Simulation summary

Q: What does GGA-PBEsol give for anti-CdI2-type Ti<sub>2</sub>O in P-3m1 (under uniaxial strain of +2% in the [1-100] direction, other dimensions fixed) (remark: without LO-TO splitting)?
A: The highest Γ-point phonon frequency is 492 1/cm.

Q: What does vdW-DF2 give for RbMg<sub>4</sub>Sb<sub>3</sub> in P4/mmm (under 4 GPa pressure) (remark: without LO-TO splitting)?
A: The highest Γ-point phonon frequency is 285 1/cm.